compound  space group  functional  remark  energy of mixing from NaO and NaS in the P-62m structure [meV/atom]
Na₆S₅O  #157  DFT (r2SCAN)  doubtful: the cell and its end members may not have kept one structure  -3.899